When N2O adsorbed on Rh(111) precovered with 2.5 Me-amd per nm² (1.57 nm² cell, Me-amd: N,N'-dimethylacetamidinate) is calculated with rev-vdW-DF2, the Bader charge on the adsorbate (net) is -0.81 e, the Δφ on adsorption is 0.24 eV and the ω_max of the adsorbate (harmonic) is 1501 cm-1.